DFT results

We ran DFT-PBEsol on K4Ta2Sb2O11N (space group Pm) (far pair) and found that its minimum distance between the two nitrogen atoms is 4.884 Å.

When triclinic Si4O7N (space group P1) (two dopants in close proximity) is calculated with DFT-PBE, the minimum distance between the two nitrogen atoms is 2.594 Å.